With DFT-r2SCAN, we obtain for Sb substituting for V in Y2VO5 (space group C2/c) (1 in 4) a total magnetic moment per cell of 2 Bohr magnetons and a max. atomic spin moment ms of 0.771 Bohr magnetons. With TASK, we obtain for barium substituting for yttrium in YAP (AlO3Y) (1/8 substitution) a total magnetic moment per cell of 0.997 Bohr magnetons and a max. atomic spin moment ms of 0.177 Bohr magnetons.